Calculations on the (100) surface of TiVAs (P4/nmm) (10.6 Å film) with PET-MAD-S 1.6 (machine-learned potential) yield a specific surface energy of 2.2 J/m². Calculations on Zr$_4$ZnGaC$_2$ (zirconium zinc gallium carbide) (P$\bar{6}$m2) with PBEsol yield a formation energy from the elements of -0.7 eV/atom. With r2SCAN, we obtain for antimony at the niobium position (3-fold site) in ordered NbWS$_{3.5}$Te$_{0.5}$ (P3m1) (16.7% Sb doping) a N(E) within ~0.4 eV of E$_F$ of 0.324 states/eV per atom. With optB86b-vdW, we obtain for Bi$_2$PoSe$_2$ (R3m) an electron effective mass of 0.21 m0. With LDA, we obtain for tin at the aluminum position (site 2 of 4) in In$_2$Al$_4$As$_5$Sb (P3m1) (1 out of 16) (remark: doubtful: it includes the strain energy of another functional's geometry) a substitution energy E$_{sub}$ of 1.4 eV. Calculations on cadmium at the indium position (site 1 of 2) in ordered In$_{0.5}$Ga$_{0.5}$P$_{0.5}$As$_{0.5}$ (P2) (1 out of 6) with HSE06 (remark: doubtful: it includes the strain energy of another functional's geometry) yield a substitution energy E$_{sub}$ of 1.3 eV. Calculations on selenium at the sulfur position (5-fold site) in BaLaAgS$_3$ (barium lanthanum silver sulfide) (Cmcm) (1 out of 18) with r²SCAN+SOC (remark: doubtful: it includes the strain energy of another functional's geometry) yield a substitution energy E$_{sub}$ of 0.2 eV. Calculations on Sr$_4$Ag$_4$Te$_3$SBr$_4$ (I4mm) with r2SCAN yield an electron effective mass of 0.25 m0.